Simulation summary

* amorphous HfO2 with 6.7 OH per nm², then modified (OH replaced by Cl: 3.3 per nm²), recoil ejection of HfCl from the surface, kick along the outward normal to the group HfCl as a whole with ligands that it shared with its neighbours, which has 5 Hf-O, 1 Hf-Cl and 1 Cl-Hf bonds to the surface and whose Hf lies 3.39 Å below the highest atom, 1.19 nm² cell at 0 K: r²SCAN (remark: a learned potential made the glass) avg. Bader charge (bonded Cl neighbors, pre-kick) -0.69 e, avg. Bader charge (bonded Hf neighbors, pre-kick) 2.61 e, avg. Bader charge (bonded O neighbors, pre-kick) -1.32 e